[PBEsol] Mo3Ta2 [I4/mmm]: ρλ perpendicular to the c-axis = 7.029 10⁻¹⁶ Ω m², c-axis resistivity scaling figure of merit (ρ0λ) = 9.014 10⁻¹⁶ Ω m², Hill-averaged Poisson ratio = 0.315, aggregate compressional wave velocity VP = 5.450 km/s, polycrystalline shear wave velocity = 2.833 km/s, θD from the mean sound velocity = 373.6 K
[r2SCAN] AsBiSb2Sc4 [P2/m]: cell volume per atom = 24.6 A^3/atom
[BEEF-vdW] Ca3MgO4 [Cmmm], +1.6% axial strain along [001] at fixed cross-section: theoretical energy gap = 4.03 eV
[HSE06] NbTiSi2 [Amm2]: bulk modulus K = 183 GPa